Computed values

- RbScIn2Cl6 (R3), neutral Rb vacancy, 40-atom cell: MN15 M_tot per cell 1 μ_B, max. atomic spin moment ms 0.534 μ_B
- (110) Ag7 Cu3 surface (No. 123), 8.1 Å slab: hybrid DFT (HSE06) E_vac − EF 4.08 eV
- ordered Mg₀.₃₇₅Zn₀.₆₂₅O (No. 6): DFT (r2SCAN) computed largest spacing between adjacent energy levels near the Fermi level 1.800 eV, computed electronic gap between occupied and empty levels 1.800 eV
- Ba2 Co1 Cu2 O2 Se2 (No. 139): DFT (r2SCAN) (remark: doubtful: the cells may be in different spin or electronic states, so their differences needn't come from the stated change) magnetization M 0.30 μB/atom
- 1T-hafnium(IV) sulfide (No. 164), Ba_Hf, 1-in-9 replacement: rVV10 (remark: doubtful) M_tot per cell 0.213 μ_B, max. atomic spin moment ms 0.038 μ_B
- ordered W₀.₂₅Mo₀.₇₅Se₁.₅Te₀.₅ (No. 8), Bi_Se (site 1 of 3), 1-in-12 replacement: r2SCAN+rVV10 substitution energy E_sub 2.19 eV
- ordered HfSe₁.₅Te₀.₅ (No. 156): HSE06+D3(BJ) average DOS within approximately ±0.4 eV of the Fermi level 0.122 states/eV per atom
- Al1 Ba1 O8 P2 (No. 164): r2SCAN+D4 average DOS within approximately ±0.4 eV of the Fermi level 0.496 states/eV per atom
- Ba1 Ni2 Si1, film with its surfaces parallel to the (100) planes, roughly 10 angstroms thick: hybrid DFT (HSE06) average DOS within approximately ±0.2 eV of the Fermi level 0.385 states/eV per atom
- La1 Rh1 Sn2 (No. 166), Pd_Rh, 1-in-8 replacement: DFT (r2SCAN) average DOS within approximately ±0.4 eV of the Fermi level 0.479 states/eV per atom
- Li1 Rh1 Sb1 Sc1 (No. 216), Va_Sb×, 64-site supercell, all Δμ = 0 relative to the elemental phases: DFT (r2SCAN) (remark: doubtful) formation energy 4.41 eV
- Rh5In7 (I4mm), neutral Rh vacancy (10-fold site), 36-atom cell, Rh-rich: hybrid DFT (HSE06) (remark: doubtful: it includes the strain energy of another functional's geometry) formation energy 1.18 eV
- Cs2 Sn1 Te4 Zn2 (No. 12): DFT-PBEsol hole eff. mass (directional harmonic avg.) 0.731 m₀, Hill-averaged shear modulus GH 13.63 GPa, Hill-averaged Young's modulus 34.15 GPa, Poisson's ratio (Voigt–Reuss–Hill average) 0.252, longitudinal wave velocity of the polycrystalline aggregate 2.745 km/s
- PtCu4Ga (P-3m1): DFT-PBEsol ΔEf -0.16 eV per atom
- ordered In₀.₁₂₅Ga₀.₆₂₅Al₀.₂₅As (No. 5): PET-OMat-S (machine-learned potential) Hill-averaged shear modulus GH 36.05 GPa, Hill-averaged Young's modulus 89.89 GPa, Γ-point frequency of the computational cell's topmost phonon branch 336.5 1/cm, enthalpy of mixing ΔH_mix from the I4̄2m end members In₃AlAs₄ and Ga₃AlAs₄ 6.899 meV/atom, Poisson's ratio (Voigt–Reuss–Hill average) 0.247, empirical Vickers hardness estimate 5.444 GPa
- indium digermanate (In₂Ge₂O₇) (No. 227): optB88-vdW computed largest spacing between adjacent energy levels near the Fermi level 1.339 eV, computed electronic gap between occupied and empty levels 1.339 eV [measured: In2Ge2O7 (C2/m): band gap = 4.43 eV]
- AlGa2PAs2 (C2/m): hybrid DFT (HSE06) computed Eg 0.00 eV
- Cd3 Hg1 S6 Zn2 (No. 156), P_S (site 5 of 6), 1-in-18 replacement: hybrid DFT (HSE06) (remark: doubtful: it includes the strain energy of another functional's geometry) substitution energy E_sub 2.52 eV
- PbSnTe2 (R3m), (11-20) surface, 4.4 Å film: DFT-PBEsol surface energy 0.28 J/m²
- ordered TaPtSi₀.₅Ge₀.₅ (No. 6): DFT-PBEsol computed Eg 0.00 eV
- (101̄0) Ir1 Sc1 Ti1 surface (No. 189), 3.8 Å slab: DFT (r2SCAN) surface energy 2.01 J/m²
- D019 Fe₃Ge (No. 194), Cu_Ge, 1-in-6 replacement: DFT-PBEsol average DOS within approximately ±0.4 eV of the Fermi level 0.846 states/eV per atom, spin polarisation in the vicinity of the Fermi level -8.57 %, M_tot per cell 37.4 μ_B, max. atomic spin moment ms 2.150 μ_B
- BaTeSe2 (C2/c): PET-OMat-S (machine-learned potential) volume per atom 34.4 Å³/atom
- (101̄0) Co1 Pd1 surface (No. 164), 6.8 Å slab: WC computed Eg 0.00 eV [measured: bulk Pd0.5Co0.5 (alloy): band gap = 0 eV (metallic, no gap)]